ωB97M-V without VV10//ωB97X-D3(BJ) run on gaseous Zn(dmp)2, name: bis(3-dimethylaminopropyl)zinc finished: dipole moment = 2.86 D
ωB97X-D3(BJ) run on gaseous Nb((CH3)3CNH)(N(CH3)2)3(NH2NH) finished: dipole moment = 2.11 D
ωB97M-V without VV10//ωB97X-D3(BJ) run on gaseous CoCp(CO)(thf), name: carbonyl(cyclopentadienyl)(tetrahydrofuran)cobalt (remark: a ground state's spin is unsure) finished: dipole moment = 5.53 D
ωB97X-D3(BJ) run on gaseous Si(CH3)2(N(CH3)2)(SCH3) finished: dipole moment = 2.04 D
ωB97M-V without VV10//ωB97X-D3(BJ) run on gaseous IrCp(vtms)(CO), name: carbonyl(cyclopentadienyl)(vinyltrimethylsilane)iridium finished: dipole moment = 2.53 D
ωB97X-D3(BJ) run on gaseous Ta(CH3CH2O)(CH3)2Cl2 finished: dipole moment = 5.06 D
ωB97X-D3(BJ) run on gaseous Pt(CH3CH(CH3)O)(acac), acac: acetylacetonate (remark: a species has a lower, rearranged form) finished: dipole moment = 3.48 D